Ba2AgAl in R3m was studied in DFT (r2SCAN), where its density of states within about 0.2 eV of the Fermi level equals 0.764 states/eV per atom and its mean Fermi velocity equals 2.738 10⁵ m/s.
Within r2SCAN+rVV10, Mo5Al2C2N in R-3m is found to have a density of states within about 0.2 eV of the Fermi level of 0.799 states/eV per atom.
Co2AlSi2 in P-3m1 was studied in revTPSS, where its density of states within about 0.2 eV of the Fermi level equals 0.293 states/eV per atom.
Ba2Pt2Pd2As3 in I-4m2 was studied in HSE12s, where its density of states within about 0.2 eV of the Fermi level equals 0.302 states/eV per atom.
Within r2SCAN-L, Na4Si3Ge in Pmm2 (-1% biaxial strain in the (010) plane) is found to have a density of states within about 0.2 eV of the Fermi level of 0.265 states/eV per atom.
Within HSE12s, A15 V3Sn in Pm-3n (-0.5% biaxial strain in the (111) plane) is found to have a density of states within about 0.2 eV of the Fermi level of 0.792 states/eV per atom, an energy relative to the unstrained cell of -0.111 meV/atom and a mean in-plane stress, positive in tension of 0.110 GPa.
Within PBEsol+D3(BJ), CuClI in P-1 (+1.5% uniaxial strain along [100]) is found to have a density of states within about 0.2 eV of the Fermi level of 0.589 states/eV per atom.
Within DFT-LDA, TaRhCo2 in P4/mmm is found to have a density of states within about 0.2 eV of the Fermi level of 0.884 states/eV per atom and a mean Fermi velocity of 3.045 10⁵ m/s.
Ti3Te4 in C2/m (at 3 GPa) was studied in DFT (PBEsol), where its density of states within about 0.2 eV of the Fermi level equals 0.739 states/eV per atom.
MgRuAl in Amm2 was studied in vdW-DF-cx, where its density of states within about 0.2 eV of the Fermi level equals 0.398 states/eV per atom.
Pt3Au in Pm-3m was studied in DFT (PBEsol), where its density of states within about 0.2 eV of the Fermi level equals 1.050 states/eV per atom and its mean Fermi velocity equals 4.033 10⁵ m/s.
Within OFR2, HfWMn4 in F-43m (+4.5% uniaxial strain along [111]) (remark: doubtful: the average over energy may be far from the value at the Fermi level itself, and can even change the other way) is found to have a density of states within about 0.2 eV of the Fermi level of 1.565 states/eV per atom.
Heusler CeAu2In was studied in DFT (r2SCAN), where its density of states within about 0.2 eV of the Fermi level equals 0.675 states/eV per atom, its spin polarisation near the Fermi level equals 26.46 % and its largest spin moment on one atom equals 0.906 μB.
Within DFT (PBEsol), TiTaCr in Imma is found to have a density of states within about 0.2 eV of the Fermi level of 0.899 states/eV per atom, a shear modulus (Hill average) of 64.11 GPa, a Young's modulus (Hill average) of 173.5 GPa, a Poisson's ratio (Hill average) of 0.353, a longitudinal speed of sound in a polycrystal of 5.195 km/s and a transverse speed of sound in a polycrystal of 2.478 km/s.
InGa4N4Sb in Cm was studied in DFT (PBEsol) (remark: doubtful), where its density of states within about 0.2 eV of the Fermi level equals 0.153 states/eV per atom.
anti-CdI2-type Ti2O in P-3m1 (-0.5% uniaxial strain along [0001]) was studied in DFT (r2SCAN), where its density of states within about 0.2 eV of the Fermi level equals 0.317 states/eV per atom, its mean Fermi velocity equals 4.279 10⁵ m/s, its energy relative to the unstrained cell equals 0.490 meV/atom and its uniaxial stress, positive in tension equals -1.602 GPa.